Simulation summary

Formula & System & Theory & Remark & Result \\
\hline
gaseous Mo(EtCp)(CO)2(NO)⁺ & doublet, cation of: dicarbonyl(ethylcyclopentadienyl)(nitrosyl)molybdenum & ωB97X-D3(BJ) & - & ρ$_{spin}$ per CO ligand (Hirshfeld) 0.14; Hirshfeld spin population on the nitrosyl ligand -0.21 \\
gaseous IrO2H2 & name: dihydridodioxoiridium & ωB97M-V//ωB97X-D3(BJ) & - & ground-state spin multiplicity (2S + 1) 2 \\
bare monoclinic ZrO2(-111) & C atom (bonded to 3 H and N; C-N 1.46 Å) of intact adsorbed Hf(NMe2)4, coverage 0.75 per nm² & r2SCAN on r2SCAN+rVV10 geometries & - & initial-state Bader charge of C (no core hole) 0.32 e; Q$_{Bader}$ of C (final state, incl. core-hole charge) -0.78 e; adsorbate Bader electron gain in the core-hole state (overstates charge transfer) 0.16 \\
zinc blende AlN doped with 4.17% Er on the cation sites & stress-free, one quasi-random Al46Er2N48 cell & r2SCAN+rVV10 & - & Q$_{Bader}$(Al), mean 2.49 e; Q$_{Bader}$(Er), mean 1.87 e; Q$_{Bader}$(N), mean -2.46 e \\
amorphous multicomponent oxide with In, Ga and Zn cations in a mole ratio of 1:1:4 & O atom (bonded to 1 Ga and 2 Zn; 3.13 Å from the defect) at interstitial H (charge -1; as H on metal; nearest metals Zn at 1.7 Å, Zn at 1.8 Å, Zn at 2.4 Å, Zn at 2.6 Å and Zn at 2.6 Å) & r²SCAN & such values missed their lab check; a learned potential made the glass; usually not the lowest form at this charge & ¹⁷O C_Q 4.75 MHz; quadrupolar asymmetry 0.31 \\
bare Cu(111) & intact adsorbed MeSH, coverage 1.14 per nm² & r2SCAN on r2SCAN+rVV10 geometries & - & work function Φ of the adsorbate/substrate system 3.91 eV \\
gaseous Cu(acac)(CNMe) & name: (acetylacetonato)(methyl isocyanide)copper & ωB97X-D3(BJ) & - & copper–oxygen distance (centre to ligand) 1.976 Å; copper–carbon distance (centre to ligand) 1.847 Å; minimum C-Cu-O angle 132 degrees; widest C–Cu–O angle 133 degrees; ∠O–Cu–O 95 degrees \\
amorphous InGaZnO4 of low density (5.53 g/cm³) & Ga atom (bonded to 4 O at 1.81 to 1.90 Å), defect-free, quenched sample 8 & LAK on r2SCAN geometries & such values missed their lab check; a learned potential made the glass & quadrupole interaction constant C_Q of the ⁷¹Ga nucleus 18.8 MHz \\
(0001) facet of a graphite crystal & one impact of a neutral 66 eV Ar atom, incident along the normal, on a line that passes 0.70 Å from C at the top and 0.72 Å from C at the top, slab at 0 K, depths below the host's highest atom, negative above it & r2SCAN molecular dynamics & one trajectory, not a mean & depth of the impinging particle after 0.7 fs of simulation time -3.32 Å; depth of the impinging particle after 4.4 fs of simulation time -2.67 Å; depth of the impinging particle after 8 fs of simulation time -2.02 Å; depth of the impinging particle after 11.9 fs of simulation time -1.38 Å; depth of the impinging particle after 15.5 fs of simulation time -0.87 Å; depth of the impinging particle after 16.5 fs of simulation time -0.75 Å \\
clean Ru(0001) surface & Ta atom (in C8H24N4Ta; bonded to 4 N, and to Ru of the surface) of reacted Ta(NMe2)5 (split into C8H24N4Ta (on Ru) and C2H6N (on Ru)), coverage 0.99 per nm² & PBEsol ΔSCF on r2SCAN+rVV10 geometries & its lab check passed, but had no case like this; its calibration, in a metal, may not carry over; other products may be lower; less sure for a transition metal in a compound & E$_{B}$(Ta 4f7/2) (E$_{F}$ = 0, calibrated to one experimental line) 23.67 eV \\
non-crystalline Al$_{2}$O$_{3}$ with 7.2 surface OH groups per square nanometer & reaction SiMe2(C2H4CF3)(NMe2) → SiMe2(C2H4CF3)* + NMe2* (SiMe2(C2H4CF3)(NMe2) = (dimethylamino)dimethyl(3,3,3-trifluoropropyl)silane), 1.11 nm² cell, gas at 10 Pa & transition-state theory on optB88-vdW//r2SCAN+rVV10 & r2SCAN+rVV10 missed its lab check on sticking probabilities; crowded by its periodic images; one patch of a glass that a learned potential made; other bonds change too; the slab has a lower form; with estimated vibrations & log10 of the surface reaction rate constant relative to the adsorbed state, k in s⁻¹, T = 250 °C -3.5 \\
diamond cubic silicon & Au–N complex ($\mathrm{Au_{Si}}$–$\mathrm{N_{Si}}$), charge -1, spin 1/2, about Cs symmetry, nucleus: N with 3 Si at 1.84 Å, part of the defect, 3.07 Å from the atom with the most spin & HSE & - & ¹⁴N principal hyperfine coupling constant (smallest in magnitude) 0.04 MHz; ¹⁴N principal hyperfine coupling constant (middle by magnitude) -0.07 MHz; largest-magnitude principal value of the ¹⁴N hyperfine tensor 0.81 MHz; core contribution to A$_{iso}$(¹⁴N) -0.20 MHz \\
gas-phase ion-pair formation e⁻ + SeH(OMe) → SeH⁻ + OCH3⁺ (rearranged) + e⁻ & - & r2SCAN-D4//ωB97X-D3(BJ) & not checked against measurements & thermochemical threshold at 0 K 7.28 eV \\
dissociation step SiH(a) → H(a) + Si(a) on PtSi(011) (Si-terminated, b < a < c) & - & rev-vdW-DF2 & - & Si-H bond length in the transition state (breaking bond) 1.93 Å; transition-state imaginary-mode wavenumber with immobile slab atoms, sign dropped 469 cm-1; Bader charge on the adsorbate in the transition state (net) 0.10 e; ZPVE correction to the forward barrier height -0.08 eV \\
carbon–scandium neutral-atom pair in isolation & lowest electronic state found, positive if the Sc end is positive & scalar-relativistic r2SCAN & - & dipole moment with the atoms 0.1 Å apart 2.15 D; dipole moment with the atoms 0.125 Å apart 1.85 D; dipole moment with the atoms 0.15 Å apart 2.59 D; dipole moment with the atoms 0.2 Å apart 1.20 D; dipole moment with the atoms 0.25 Å apart 3.19 D; dipole moment with the atoms 0.3 Å apart 2.66 D \\
gas-phase reaction ZnH(OEt) → ZnH(OH) + C2H4 & - & transition-state theory on CCSD(T)//PBE0-D3(BJ) & not checked against measurements & log10 of the first-order rate coefficient at the high-pressure limit, in s⁻¹, at 200 °C -15.1; log10 of the first-order rate coefficient at the high-pressure limit, in s⁻¹, at 300 °C -10.0; log10 of the first-order rate coefficient at the high-pressure limit, in s⁻¹, at 400 °C -6.5 \\